Simulation summary

[HSE06 on r2SCAN geometries] a-InGaZnO4 (cooling rate 3 K/ps), In atom (with a share of the trapped electrons; neighbours O at 2.22, 2.28, 2.29 and 2.44 Å; nearest metal Zn at 2.57 Å; 2.66 Å from the defect) at interstitial H (charge -1; as a hydroxyl; nearest metals Ga at 2.4 Å, In at 2.4 Å, Zn at 2.4 Å, In at 2.7 Å and Ga at 3.4 Å) (remark: such values missed their lab check, which had only other elements; a learned potential made the glass; metals trap two of the electrons, and in HSE06 such forms are almost never as stable as charge +1; includes a lasting rearrangement of the glass): quadrupole coupling C_Q of ¹¹⁵In = -292 MHz, field-gradient asymmetry η = 0.20
[r²SCAN] amorphous mixed oxide of indium, gallium and zinc in the atomic proportions 2:1:2, In atom (neighbours O at 2.18, 2.28, 2.34, 2.39, 2.40 and 2.46 Å; H at 1.90 Å; nearest metal Ga at 3.04 Å; 1.9 Å from the defect) at interstitial H (charge -1; as H on metal; nearest metals In at 1.9 Å, In at 2.0 Å, Zn at 3.1 Å, Zn at 3.2 Å and In at 3.3 Å) (remark: such values missed their lab check, which had only other elements; a learned potential made the glass; the structure isn't a minimum in HSE06; usually not the lowest form at this charge): quadrupole coupling C_Q of ¹¹⁵In = 155 MHz, field-gradient asymmetry η = 0.65
[r²SCAN] amorphous mixed oxide of indium, gallium and zinc in the atomic proportions 3:1:2, In atom (bonded to 5 O and 1 H; to 5 O without the defect; 2.22 Å from the defect) at an O vacancy holding two H (charge +2; as one H on metal and a hydroxyl; the missing O was bonded to 4 In; nearest metals In at 2.0 Å, In at 2.2 Å, In at 2.3 Å, In at 2.5 Å and Ga at 3.5 Å) (remark: such values missed their lab check, which had only other elements; a learned potential made the glass; includes a lasting rearrangement of the glass): quadrupole coupling C_Q of ¹¹⁵In = 216 MHz, field-gradient asymmetry η = 0.64
[r2SCAN with semicore states] non-crystalline In2O3, In atom (bonded to 5 O at 2.04 to 2.24 Å), defect-free quenched configuration #1 (remark: such values missed their lab check, which had only other elements; a learned potential made the glass): quadrupole coupling C_Q of ¹¹⁵In = 327 MHz
[HSE06 on r2SCAN geometries] amorphous In-Ga-Zn oxide (In:Ga:Zn = 2:1:1), In atom (bonded to 5 O and 1 H; to 6 O without the defect; 2.01 Å from the defect) at an O vacancy holding one H (charge +1; as H on metal; the missing O was bonded to 1 In and 2 Ga; nearest metals Ga at 1.8 Å, In at 2.0 Å, Ga at 2.7 Å, Zn at 3.2 Å and In at 3.3 Å) (remark: such values missed their lab check, which had only other elements; a learned potential made the glass): quadrupole coupling C_Q of ¹¹⁵In = -341 MHz
[HSE06 on r2SCAN geometries] a-InGaO (In:Ga = 3:1), In atom (bonded to 6 O; 3.36 Å from the defect) at interstitial H (charge -1; as H on metal; nearest metals In at 1.9 Å, In at 2.0 Å, Ga at 3.0 Å, In at 3.1 Å and In at 3.4 Å) (remark: such values missed their lab check, which had only other elements; a learned potential made the glass; usually not the lowest form at this charge; includes a lasting rearrangement of the glass): quadrupole coupling C_Q of ¹¹⁵In = 61 MHz
[LAK on r2SCAN geometries] amorphous mixed oxide of indium, gallium and zinc in the atomic proportions 4:1:1, In atom (bonded to 6 O; 3.95 Å from the defect) at interstitial H (charge -1; as H on metal; nearest metals Zn at 1.7 Å, In at 2.1 Å, Ga at 2.2 Å, In at 3.2 Å and In at 3.7 Å) (remark: such values missed their lab check, which had only other elements; a learned potential made the glass; usually not the lowest form at this charge; includes a lasting rearrangement of the glass): quadrupole coupling C_Q of ¹¹⁵In = -132 MHz
[r²SCAN] amorphous mixed oxide of indium, gallium and zinc in the atomic proportions 1:2:1, In atom (bonded to 6 O; 3.74 Å from the defect) at an O vacancy (charge +2; the missing O was bonded to 3 Ga; nearest metals Ga at 2.0 Å, Ga at 2.1 Å, Ga at 2.2 Å, Zn at 2.7 Å and Zn at 3.1 Å) (remark: such values missed their lab check, which had only other elements; a learned potential made the glass): quadrupole coupling C_Q of ¹¹⁵In = 179 MHz, field-gradient asymmetry η = 0.55
[r²SCAN] a-InGaO (In:Ga = 1:1), In atom (bonded to 6 O; 2.50 Å from the defect) at interstitial H (charge -1; as a hydroxyl; nearest metals In at 2.4 Å, In at 2.5 Å, Ga at 2.8 Å, In at 2.9 Å and In at 3.0 Å) (remark: such values missed their lab check, which had only other elements; a learned potential made the glass; it may ionize in a larger cell; metals trap two of the electrons, and in HSE06 such forms are almost never as stable as charge +1; includes a lasting rearrangement of the glass): quadrupole coupling C_Q of ¹¹⁵In = -118 MHz, field-gradient asymmetry η = 0.60
[r²SCAN] amorphous mixed oxide of indium, gallium and zinc in the atomic proportions 5:1:3, In atom (bonded to 6 O at 2.04 to 2.49 Å), defect-free quenched configuration #2 (remark: such values missed their lab check, which had only other elements; a learned potential made the glass): quadrupole coupling C_Q of ¹¹⁵In = 281 MHz, field-gradient asymmetry η = 0.72
[HSE06 on r2SCAN geometries] a-InGaO (In:Ga = 2:1), In atom (with a share of the trapped electrons; neighbours O at 2.12, 2.14, 2.19, 2.36 and 2.64 Å; nearest metal In at 2.84 Å; 1.74 Å from the defect) at an O vacancy (charge 0; the missing O was bonded to 2 In and 1 Ga; nearest metals In at 1.7 Å, In at 1.7 Å, Ga at 2.6 Å, Ga at 3.1 Å and Ga at 3.3 Å) (remark: such values missed their lab check, which had only other elements; a learned potential made the glass; it may ionize in a larger cell): quadrupole coupling C_Q of ¹¹⁵In = 239 MHz, field-gradient asymmetry η = 0.68
[LAK on r2SCAN geometries] amorphous mixed oxide of indium, gallium and zinc in the atomic proportions 2:2:1, In atom (bonded to 5 O at 2.04 to 2.47 Å), defect-free quenched configuration #4 (remark: such values missed their lab check, which had only other elements; a learned potential made the glass): quadrupole coupling C_Q of ¹¹⁵In = -169 MHz